Calculations on one CO molecule on free-standing graphene with a six-atom hole (one ring) (dissociated and chemisorbed) with rev-vdW-DF2 on r²SCAN+rVV10 geometries (remark: one such state, which may not be the lowest; the spin state depends on the k-mesh) yield a magnetic moment from the integrated net spin density of 1.99 μB, a largest opposing on-site moment, absolute value inside the PAW augmentation sphere of 0.46 μB and a μ_max (PAW sphere) of 0.72 μB.

Calculations on the band of the antisymmetric C-H stretch of CH3 bonded to C (the lower in wavenumber of 2 such; 4 modes per cell) at the reacting site after the step Si-H* + Ir(acac)3 → Si-Ir(acac)2* + Hacac on Si(100)-(2×1) with the dangling bond of each dimer atom saturated by H (1.2 nm² cell) with r²SCAN+rVV10 (remark: the product may have lower forms) yield an avg. bond length (stretching bonds) of 1.093 Å and a Cartesian force constant of the bonded pair projected onto the bond axis of 29.9 eV/Å².

With RPBE//rev-vdW-DF2, we obtain for CH3N(CH)CH2CH(CH3)O* + O* → CH3N(C)CH2CH(CH3)O* + OH* on Ni(111) (remark: only an estimate, as no saddle converged) a reaction barrier referenced to the separately adsorbed reactants of 0.80 eV.

With r²SCAN, we obtain for the complex formed by a substitutional oxygen impurity at the arsenic site and a substitutional magnesium impurity at the gallium site (O(As)–Mg(Ga)) in ZB GaAs (charge 0, atom: As with 3 Ga at 2.42 to 2.43 Å and 1 Mg at 2.60 Å, 2.6 Å from the defect) an As Bader charge q (ground state) of -0.90 e and a change in As Bader charge relative to the perfect crystal of -0.23 e.

Calculations on Ca on Y's site in cubic Y2O3 (Ia-3) (charge 0, spin 1/2, on the Y site with 6 O at a mean 2.28 Å, about C1 symmetry, nucleus: Y with 6 O at 2.22 to 2.31 Å, 2.3 Å from the atom with the most spin) with PBEsol on HSE06 geometries (remark: a lower, rearranged state exists) yield a net spin within the atom's Voronoi cell of -0.008 electrons.

Calculations on cleavage along the (110) plane of V (Im-3m, cubic) (cut between atomic planes 2.11 Å apart) with PBEsol on rescaled r²SCAN geometries (remark: not checked against measurements; may be of another magnetic state) yield an ideal work of separation to form two surfaces relaxed with (1×1) periodicity of 5.36 J/m2, an unrelaxed cleavage energy (total for both faces) of 5.50 J/m2 and a critical stress σc for rigid cleavage, estimated at the r²SCAN peak-stress opening of 31.6 GPa.

Calculations on the dissociation of adsorbed CH3C(CH3)N into adsorbed CH3C(CH2)N and H on Ni/Si-terminated NiSi(010) (b < a < c setting) with r²SCAN+rVV10//rev-vdW-DF2 (remark: the same calculation in rev-vdW-DF2 missed its lab check) yield an activation barrier relative to the adsorbed reactant of 0.79 eV.

Calculations on Au(i) migration in RhSi (rhodium silicide) (Pnma, orthorhombic) (axes b < a < c) with r²SCAN yield a Bader charge on Au at the saddle point of -1.62 e, a local magnetic moment on Au in the transition state of 0 μB, a relaxation volume ΔV_rel at the transition state of 25.9 Å3, a shortest Au-Si interatomic distance at the saddle point of 2.25 Å and a shortest Au-Rh interatomic distance at the saddle point of 2.58 Å.